[rev-vdW-DF2] reaction Ru(acac)2(CO)2* → Ru(acac)(CO)2* + acac* on Ru(0001) precovered with 1.3 acac per nm², 1.59 nm² cell, acac: acetylacetonate (remark: this method missed its lab check on clean surfaces' barriers; the barrier may be too high, as the path starts above the reactants' lowest state; the saddle is mainly another motion than the bond's breaking; the clean surface's value is doubtful): ETS(covered) − ETS(clean), both relative to the gas phase = 0.41 eV
[r2SCAN+rVV10//rev-vdW-DF2] the reaction H2* → 2 H* on Ir(111) precovered with 15.5 Zn per nm², 1.03 nm² cell (remark: the same calculation in rev-vdW-DF2 missed its lab check on clean surfaces' barriers; only an estimate, as no saddle converged; the clean surface's value is doubtful; it binds differently on the clean surface): ETS(covered) − ETS(clean), both relative to the gas phase = 1.37 eV
[rev-vdW-DF2] transfer of one hydrogen atom from CH2CHCH2* to the surface, leaving CH2CHCH*, on Co/Si-terminated CoSi(100) with Si preadsorbed at an areal density of 13.7 nm⁻², 1.17 nm² cell (remark: this method missed its lab check on clean surfaces' barriers; the barrier may be far too high, as the path may not begin at the reactant's lowest pose): ETS(covered) − ETS(clean), both relative to the gas phase = 0.50 eV
[optB88-vdW//rev-vdW-DF2] the reaction Ni(PF3)4* → Ni(PF3)3* + PF3* on Al/Ni-terminated NiAl(110) precovered with 4.9 Al(CH3) per nm², 1.64 nm² cell (remark: the same calculation in rev-vdW-DF2 missed its lab check on clean surfaces' barriers; only an estimate, as no saddle converged; the clean surface's cell may differ in width): ETS(covered) − ETS(clean), both relative to the gas phase = -0.76 eV
[optB88-vdW//rev-vdW-DF2] (CH3)3CN(ads) → CH3C(CH2)(CH3)N(ads) + H(ads) on MoSi2(112) (tetragonal, Si termination, N precoverage 7.3 nm⁻²), 1.24 nm² cell (remark: the same calculation in rev-vdW-DF2 missed its lab check on clean surfaces' barriers; the layer has a lower arrangement that the search missed; the surface itself rearranges; may include a further rebuilding of the surface): ETS(covered) − ETS(clean), both relative to the gas phase = 0.04 eV
[r2SCAN+rVV10//rev-vdW-DF2] reaction Mo(PhEt)* → Mo* + PhEt* on Mo(110) precovered with 8.0 O per nm², 1.12 nm² cell, PhEt: ethylbenzene (remark: the same calculation in rev-vdW-DF2 missed its lab check on clean surfaces' barriers; the clean surface was searched harder than the layer; only an estimate, as no saddle converged; it binds differently on the clean surface): ETS(covered) − ETS(clean), both relative to the gas phase = 2.74 eV
[rev-vdW-DF2] the reaction Al(CH3)2ClI* → Al(CH3)2Cl* + I* on Al-terminated θ-CuAl2(001) precovered with 8.2 Cl per nm², 1.46 nm² cell (remark: this method missed its lab check on clean surfaces' barriers; the surface itself rearranges; the layer rearranges into a higher form than its reference, and a lower one may exist; only an estimate, as no saddle converged; it binds differently on the clean surface): ETS(covered) − ETS(clean), both relative to the gas phase = 1.70 eV
[optB88-vdW//rev-vdW-DF2] reaction Rh(cod)(Cp)* + O* → Rh(cyclo[CH2CH2CHCHCH2CHCHCH])(Cp)* + OH* on Rh(111) precovered with 5.1 O per nm², 1.57 nm² cell, cod: 1,5-cyclooctadiene (remark: the same calculation in rev-vdW-DF2 missed its lab check on clean surfaces' barriers; the clean surface's cell may differ in width; it binds differently on the clean surface): ETS(covered) − ETS(clean), both relative to the gas phase = 0.46 eV
[r2SCAN+rVV10//rev-vdW-DF2] transfer of one hydrogen atom from SiH2I2* to the surface, leaving SiHI2*, on Ni/Si-terminated NiSi(111) with Si preadsorbed at an areal density of 2.6 nm⁻², 1.16 nm² cell (remark: the same calculation in rev-vdW-DF2 missed its lab check on clean surfaces' barriers; the clean surface's value is doubtful; DFT didn't follow the whole path; it binds differently on the clean surface): ETS(covered) − ETS(clean), both relative to the gas phase = 1.47 eV
[optB88-vdW//rev-vdW-DF2] elementary step RuF4* → RuF3* + F* on the Al termination of RuAl(100) at 7.4 nm⁻² C precoverage, 1.07 nm² cell (remark: the same calculation in rev-vdW-DF2 missed its lab check on clean surfaces' barriers; the layer has a lower arrangement that the search missed; the surface itself rearranges; the layer rearranges into a lower form than its reference; the search may have missed a lower arrangement of the layer; further bonds break past the saddle): ETS(covered) − ETS(clean), both relative to the gas phase = 0.12 eV
[optB88-vdW//rev-vdW-DF2] reaction H2* → 2 H* on Si-terminated CoSi2(111) precovered with 2.0 Co(Cp) per nm², 1.49 nm² cell (remark: the same calculation in rev-vdW-DF2 missed its lab check on clean surfaces' barriers; the clean surface was searched harder than the layer; the clean surface's cell may differ in width; the clean surface's value is doubtful; it binds differently on the clean surface): ETS(covered) − ETS(clean), both relative to the gas phase = 0.40 eV